Simulation summary

Co2WAl (P4/mmm) by DFT-LDA => θD from elastic constants 522.1 K
Ga3Al3P4Bi2 (Pmm2) by DFT (PBEsol) => θD from elastic constants 315.9 K
MoPt2Ag (P4/mmm) by HSE12s => θD from elastic constants 318.0 K
Cs3RbSe2 (P-4m2) by DFT (PBEsol) => θD from elastic constants 112.2 K
MnZn3Te4 (P-42m) by DFT (PBEsol) => θD from elastic constants 204.8 K
PtZnSi (F-43m) by DFT (PBEsol) => θD from elastic constants 155.8 K
MgAg2SnSe4 (I-42m) by HSEsol => θD from elastic constants 185.7 K
Ge3C (P3m1) by GFN1-xTB (tight binding) => θD from elastic constants 311.8 K